Calculations on Nb1 P2 V1 (space group Imm2, #44) with DFT-PBE (remark: doubtful) yield a density of states N(E) averaged over approximately E$_{F}$ ± 0.2 eV of 0.238 states/eV per atom.
With DFT (LDA), we obtain for ZrCl3 (space group P63/mcm) (+1.5% uniaxial strain along [1-100]) (remark: doubtful) a density of states N(E) averaged over approximately E$_{F}$ ± 0.2 eV of 0.412 states/eV per atom.
Calculations on Hg1 Pb1 Pt1 (space group Imma, #74) with DFT (LDA) yield a density of states N(E) averaged over approximately E$_{F}$ ± 0.2 eV of 0.415 states/eV per atom.
Calculations on Hf1 Ni1 Si2 (space group Pmn2$_{1}$, #31) (+1% (001) biaxial strain) with DFT-PBE yield a density of states N(E) averaged over approximately E$_{F}$ ± 0.2 eV of 0.293 states/eV per atom.
With DFT-PBE, we obtain for Na6 Sb2 Zn1 (space group C2/m, #12) a density of states N(E) averaged over approximately E$_{F}$ ± 0.2 eV of 0.273 states/eV per atom.
With DFT-r2SCAN, we obtain for Cu1 Ta1 (space group R$\bar{3}$m, #166) a density of states N(E) averaged over approximately E$_{F}$ ± 0.2 eV of 0.722 states/eV per atom and a mean magnitude of the group velocity on the Fermi surface of 5.596 10⁵ m/s.
Calculations on Al1 Mo1 (space group Cmmm, #65) (+3% [100] uniaxial strain) with DFT-PBEsol yield a density of states N(E) averaged over approximately E$_{F}$ ± 0.2 eV of 0.617 states/eV per atom and a uniaxial tensile stress (negative in compression) of 4.954 GPa.
Calculations on Ag1 Al3 Cu1 (space group Cm, #8) (+2.4% strain along [100], no Poisson relaxation) with SCAN yield a density of states N(E) averaged over approximately E$_{F}$ ± 0.2 eV of 0.322 states/eV per atom.
With DFT (LDA), we obtain for HfPtCl6 (space group P312) (at 3 GPa) a density of states N(E) averaged over approximately E$_{F}$ ± 0.2 eV of 0.794 states/eV per atom.
With DFT-PBEsol, we obtain for Ge1 Ni1 Ru1 Si1 (space group Pm, #6) (-3% biaxial (001) strain at constant perpendicular cell length) (remark: doubtful) a density of states N(E) averaged over approximately E$_{F}$ ± 0.2 eV of 0.286 states/eV per atom.
With DFT-PBEsol, we obtain for N4 Nb1 Ti1 V2 (space group P3m1, #156) (-4.5% biaxial (0001) strain at constant perpendicular cell length) a density of states N(E) averaged over approximately E$_{F}$ ± 0.2 eV of 0.442 states/eV per atom, an energy difference ΔE with respect to the unstrained lattice of 102.7 meV per atom and an average in-plane stress (tensile positive) of -38.12 GPa.
With DFT-r2SCAN, we obtain for Al1 Ni2 Ti1 (space group Fm$\bar{3}$m, #225) a density of states N(E) averaged over approximately E$_{F}$ ± 0.2 eV of 0.802 states/eV per atom and a mean magnitude of the group velocity on the Fermi surface of 3.124 10⁵ m/s.
Calculations on C1 Si3 (space group P3m1, #156) with rSCAN yield a density of states N(E) averaged over approximately E$_{F}$ ± 0.2 eV of 0.168 states/eV per atom and a mean magnitude of the group velocity on the Fermi surface of 4.854 10⁵ m/s.
Calculations on tungsten diarsenide (WAs$_{2}$) (space group C2/m, #12) with DFT-r2SCAN yield a density of states N(E) averaged over approximately E$_{F}$ ± 0.2 eV of 0.356 states/eV per atom.
Calculations on ordered InTe$_{0.5}$S$_{0.5}$ (space group R$\bar{3}$m, #166) (under 1.5 GPa pressure) with PBEsol+D3(BJ) yield a density of states N(E) averaged over approximately E$_{F}$ ± 0.2 eV of 0.455 states/eV per atom and a mean magnitude of the group velocity on the Fermi surface of 7.729 10⁵ m/s.
With TPSS, we obtain for Al2 Ca1 Pb2 (space group P$\bar{3}$m1, #164) a density of states N(E) averaged over approximately E$_{F}$ ± 0.2 eV of 0.193 states/eV per atom.
Calculations on TiP-type molybdenum monocarbide (fixed MoN cell) with DFT-PBE yield a density of states N(E) averaged over approximately E$_{F}$ ± 0.2 eV of 0.321 states/eV per atom.
Calculations on Co3 Fe3 Ni4 (space group P4mm, #99) (+2% [001] uniaxial strain) with DFT-PBEsol (remark: doubtful) yield a density of states N(E) averaged over approximately E$_{F}$ ± 0.2 eV of 1.034 states/eV per atom, a spin polarization ratio near the Fermi energy of -38.65 % and a largest single-site spin moment (m$_{max}$) of 2.677 Bohr magnetons.
Calculations on Pd1 Pt1 Si2 (space group P2$_{1}$/m, #11) (-3% (010) biaxial strain) with DFT-PBEsol yield a density of states N(E) averaged over approximately E$_{F}$ ± 0.2 eV of 0.208 states/eV per atom, an energy difference ΔE with respect to the unstrained lattice of 19.27 meV per atom and an average in-plane stress (tensile positive) of -7.438 GPa.
Calculations on tungsten(VI) sulfide (WS$_{3}$) (space group Cmcm, #63) with DFT (LDA) yield a density of states N(E) averaged over approximately E$_{F}$ ± 0.2 eV of 0.361 states/eV per atom.
With DFT-PBEsol, we obtain for Ga3 In2 Zr3 (space group P$\bar{6}$m2, #187) a density of states N(E) averaged over approximately E$_{F}$ ± 0.2 eV of 0.586 states/eV per atom.
Calculations on ordered Si$_{2.5}$Ge$_{0.5}$C$_{2}$ (space group R3m, #160) with DFT-r2SCAN (remark: doubtful) yield a density of states N(E) averaged over approximately E$_{F}$ ± 0.2 eV of 0.089 states/eV per atom.
With PBE+D3(BJ), we obtain for NbMoN2Br2 (space group P-6m2) (on the lattice of NbMoN2I2) a density of states N(E) averaged over approximately E$_{F}$ ± 0.2 eV of 0.959 states/eV per atom.
With DFT-PBEsol, we obtain for Co2 In1 Sn1 (space group P4mm, #99) (under 4 GPa pressure) a density of states N(E) averaged over approximately E$_{F}$ ± 0.2 eV of 1.364 states/eV per atom, a mean magnitude of the group velocity on the Fermi surface of 1.693 10⁵ m/s, a spin polarization ratio near the Fermi energy of -72.40 % and a largest single-site spin moment (m$_{max}$) of 1.140 Bohr magnetons.
Calculations on Nb1 Re1 S1 Se3 (space group P3m1, #156) with PBE+D3(BJ) yield a density of states N(E) averaged over approximately E$_{F}$ ± 0.2 eV of 0.749 states/eV per atom.
Calculations on ordered GaAs$_{0.25}$Sb$_{0.75}$ (space group P$\bar{4}$3m, #215) with DFT-PBE (remark: doubtful) yield a density of states N(E) averaged over approximately E$_{F}$ ± 0.2 eV of 0.025 states/eV per atom.
Calculations on ordered W$_{0.5}$Mo$_{0.5}$N (space group P6$_{3}$/mmc, #194) with DFT-PBEsol yield a density of states N(E) averaged over approximately E$_{F}$ ± 0.2 eV of 0.355 states/eV per atom.
Calculations on In2 N1 P1 (space group P3m1, #156) (+1.6% biaxial (10$\bar{1}$0) strain at constant perpendicular cell length) with DFT-PBEsol yield a density of states N(E) averaged over approximately E$_{F}$ ± 0.2 eV of 0.134 states/eV per atom, an energy difference ΔE with respect to the unstrained lattice of 6.063 meV per atom and an average in-plane stress (tensile positive) of 3.037 GPa.
Calculations on Pb1 S4 Si1 Zn1 (space group R3m, #160) (-1.5% biaxial (0001) strain at constant perpendicular cell length) with DFT-PBEsol yield a density of states N(E) averaged over approximately E$_{F}$ ± 0.2 eV of 0.233 states/eV per atom.
With DFT-PBEsol, we obtain for C4 Nb1 Zr3 (space group R$\bar{3}$m, #166) a density of states N(E) averaged over approximately E$_{F}$ ± 0.2 eV of 0.270 states/eV per atom.
Calculations on Ge2 Si1 Zr1 (space group Pmm2, #25) with DFT-PBEsol (remark: doubtful) yield a density of states N(E) averaged over approximately E$_{F}$ ± 0.2 eV of 0.348 states/eV per atom and a mean magnitude of the group velocity on the Fermi surface of 6.114 10⁵ m/s.
Calculations on Re1 S3 Te1 W1 (space group P3m1, #156) with r2SCAN+rVV10 yield a density of states N(E) averaged over approximately E$_{F}$ ± 0.2 eV of 0.295 states/eV per atom, a spin polarization ratio near the Fermi energy of 54.92 % and a largest single-site spin moment (m$_{max}$) of 0.697 Bohr magnetons.